Hf2ZnAl3 in P63/mmc by r2SCAN => net magnetic moment μ 0.0 Bohr magnetons per atom
BaMg3Sn9 in C2/m by r2SCAN => net magnetic moment μ 0.0 Bohr magnetons per atom